When Mo3Al [Immm] (+1.5% shear strain between [010] and [001]) is calculated with rSCAN, the density of states within about 0.2 eV of the Fermi energy is 0.719 states/eV per atom and the average band velocity magnitude at EF is 3.935 10⁵ m/s.
We ran optB88-vdW on rhombohedral Mo2CoNiSi2 (molybdenum cobalt nickel silicide) [R-3m] (uniaxial [11-20] strain of -1.5%) and found that its density of states within about 0.2 eV of the Fermi energy is 0.668 states/eV per atom.
We ran PBEsol on SiP2O7 [P63/m] (+2% biaxial strain in the (0001) plane, other dimensions held) and found that its average distance from each atom to its closest neighbor is 1.553 angstrom, its minimum first-shell coordination distance d_min of O is 1.522 angstrom and its first-shell O bond distance (max.) is 1.574 angstrom.
In the lab, NbB2 (P6/mmm) shows a = 3.089, c = 3.303 Å (AlB2 type (C32), ideal composition, X-ray diffraction) and a density of 6.97 g/cm³ (hexagonal). When AlB2-type niobium diboride [P6/mmm] is calculated with r²SCAN, the cell parameter a is 3.101 angstrom, the c is 3.323 angstrom, the density is 6.871 g cm⁻³ and the average distance from each atom to its closest neighbor is 2.008 angstrom.
When t-zirconia (P = 1.5 GPa) is calculated with PBEsol, the volumetric change is -0.787 %.
We ran PET-OMat-S (machine-learned potential) on Ni4PtGe3 [Pm] and found that its E_f is -0.24 eV atom⁻¹.
When karrooite (magnesium dititanate) [Cmcm] (+1% biaxial strain parallel to (001)) is calculated with PBE, the elastic strain energy is 2.324 meV per atom and the mean biaxial stress (tension positive) is 3.419 GPa.
When PtNiCo2 [C2/m] is calculated with PBEsol, the magnetic moment is 1.09 μB/atom.